InGaSSe (space group P3m1) was studied in HSE06@PBE, where its calculated band gap equals 1.4 eV.

Re2SSeTe2 (space group P3m1) (using the W2SSeTe2 cell parameters) was studied in r2SCAN+rVV10, where its calculated band gap equals 0.0 eV.

Within TPSS, Si7C (space group P-43m) (+5.4% shear deformation between [110] and [001]) is found to have a calculated band gap of 0.0 eV.

Within GW (G₀W₀@PBE), Mo4S7Se (space group Pm) (+2.25% axial strain in the [010] direction) is found to have a calculated band gap of 1.1 eV.

Within PBEsol, Zr2NbV2Re (space group C2/m) ((010) plane strained biaxially by +1.5%) is found to have a calculated band gap of 0.0 eV.

In8SeS4Te3 (space group Cmm2) was studied in rSCAN (remark: doubtful: so small a gap may close between the k-points), where its calculated band gap equals 0.1 eV.

Mo4SSe7 (space group P3m1) (+0.5% biaxial strain in the (0001) plane) was studied in LDA, where its calculated band gap equals 0.6 eV.

In experiments on WO3 (P21/c), the band gap is 2.8 eV (n-type). Within HSE06@PBE, cubic tungsten trioxide (+1.6% (111) biaxial strain, out-of-plane dimension fixed) is found to have a calculated band gap of 2.1 eV.

Within PBEsol, TiCrN2 (space group P-3m1) (under an applied pressure of 15 GPa) (remark: doubtful) is found to have a calculated band gap of 0.0 eV.

Within PBEsol, Al4PAs3 (space group Pmm2) is found to have a calculated band gap of 1.2 eV.

Within HSE06, AlBN2 (space group P3m1) ((0001) plane strained biaxially by -3.6%) is found to have a calculated band gap of 4.9 eV.

Ba2TiVS6 (space group P-3m1) ((0001) plane strained biaxially by +1%) was studied in PBE, where its calculated band gap equals 0.0 eV.

Within r2SCAN, Mn5C2 (space group C2/c) is found to have a calculated band gap of 0.0 eV.

Within HSE06@PBE, vacancy-ordered double perovskite Rb2SeBr6 is found to have a calculated band gap of 2.6 eV.

Hf2Sn2S7Se (space group Cm) was studied in PBE0, where its calculated band gap equals 1.7 eV.

Within PBE0@PBE, SnGe2SiO8 (space group C2/m) (+3% biaxial strain in the (001) plane) is found to have a calculated band gap of 4.3 eV.